First-principles data

Crystal	Space group	Case	Functional	Remark	Result
diamond cubic Si	-	Ge in an interstitial position (Ge_i), charge +1, spin 1/2, about C3v symmetry, nucleus: Si with 4 Si at 2.35 to 2.41 Å, 2.97 Å from the atom with the most spin, mean of 3 alike	HSE06	this charge is never the stable one; probably depends on the cell's size	net spin on the atom (in its Voronoi cell) 0.017 electrons; net s spin on the atom (in its PAW sphere) 0.002 electrons; net d spin on the atom (in its PAW sphere) 0.003 electrons
alpha-quartz SiO2	P3221	C on O's site next to C on Si's site, charge -1, spin 1/2, about C1 symmetry, nucleus: Si with 3 O at 1.63 to 1.66 Å and 1 C at 1.85 Å, 1.85 Å from the atom with the most spin	PBEsol on HSE06 geometries	this charge is never the stable one	net spin on the atom (in its Voronoi cell) 0.032 electrons
beta-Si3N4	P6_3/m	O in an interstitial position next to H in an interstitial position (O_i–H_i), charge 0, spin 1/2, about C1 symmetry, nucleus: Si with 4 N at 1.71 to 1.75 Å, 2.94 Å from the atom with the most spin	PBEsol on HSE06 geometries	this charge is never the stable one	net spin on the atom (in its Voronoi cell) 0.005 electrons
HfO2	Pca21	vacancy of Hf, charge -3, spin 1/2, about C1 symmetry, nucleus: Hf with 7 O at 2.02 to 2.24 Å, 2.11 Å from the atom with the most spin	HSE06	this charge is never the stable one; the electron may be partly the host's own	net spin on the atom (in its Voronoi cell) -0.011 electrons; net s spin on the atom (in its PAW sphere) -0.001 electrons; net d spin on the atom (in its PAW sphere) -0.012 electrons
3C-SiC	F-43m	Cl on C's site, 3C polytype, charge +2, spin 1/2, about Td symmetry, nucleus: C with 4 Si at 1.88 to 1.89 Å, 5.25 Å from the atom with the most spin, mean of 4 alike	r2SCAN on HSE06 geometries	the cell is far too small for this state	net spin on the atom (in its Voronoi cell) 0.002 electrons